Computed values

KGdSeTe (space group R3m) by MACE-MPA-0+D3(BJ) (machine-learned potential) => V/N 32 Å³/atom
cubic cobalt monosilicide (CoSi) (space group #216) by WC (remark: doubtful: it includes the strain energy of another functional's geometry) => energy relative to the P213 phase 1063 meV/atom